Compound, Space group, Case, Functional, Remark, Electrical resistivity at 300 K [uOhm cm], lab value
L1₁-ordered PtCu, -, -, DFT (r2SCAN), -, 3.3, -
Al1 Sb2 Zr1, "Amm2, orthorhombic", -, DFT (r2SCAN), -, 20.7, -
MgSc2Hf, P4/mmm, -, DFT (r2SCAN), -, 55.7, -
As2 Ba1 La1 Pd2, "P-3m1, trigonal", -, DFT (PBEsol), -, 26.0, -
Hf2 N1 S1, "P63/mmc, hexagonal", -, DFT (PBEsol), -, 24.4, -
Ta2VCN2, Ama2, -, DFT (r2SCAN), -, 35.4, -
Mg5 Zn1, "P-62m, hexagonal", -, DFT (PBEsol), -, 7.6, -
Al1 Zn3, "R-3m, rhombohedral", -, DFT (r2SCAN), -, 5.5, -
N1 O1 Ta4, "I-4m2, tetragonal", -, DFT (r2SCAN), -, 23.4, -
In1 Pd7, "Fm-3m, cubic", -, DFT (r2SCAN), -, 15.8, -
V2AlC, R3m, -, DFT (PBEsol), -, 16.3, "V2AlC (211 MAX phase, P63/mmc): resistivity = 25 μΩ cm (300 K)"
Al1 N2 Zr1, "I41/amd, tetragonal", -, DFT (PBEsol), -, 19.7, -
Au1 Ir2 Zn3, "P4/mmm, tetragonal", -, DFT (PBEsol), -, 7.5, -
Au4 In1 Sr1, "F-43m, cubic", -, DFT (PBEsol), -, 62.0, -
Mg3 Zr1, "P4/mmm, tetragonal", -, DFT (PBEsol), -, 16.2, -
In1 Mo1 Zr2, "P4/mmm, tetragonal", -, DFT (PBEsol), -, 34.1, -
Ti3TaC2, R-3m, -, DFT (PBEsol), -, 33.3, -
Sn1 V5, "Cmmm, orthorhombic", -, DFT (PBEsol), -, 67.1, -
Ag3 La1 Pd2, "P6/mmm, hexagonal", -, DFT (PBEsol), -, 12.8, -
Cu3 Ge1 Y1, "P4mm, tetragonal", using the YPt3Ge cell parameters, DFT (r2SCAN), -, 75.7, -
Ba1 Cu1 Ge3, "I4mm, tetragonal", -, DFT (r2SCAN), -, 15.1, -
N6 Ta4 Ti1 V1, "P-6, hexagonal", -, DFT (PBEsol), -, 19.9, -
Al4 Cu1 In1 Y1, "P4/mmm, tetragonal", -, DFT (r2SCAN), -, 17.2, -
P1 Sn2 Ti3 Zr3, "P-62m, hexagonal", using the Zr3Ti3Ge2P cell parameters, DFT (PBEsol), doubtful, 38.0, -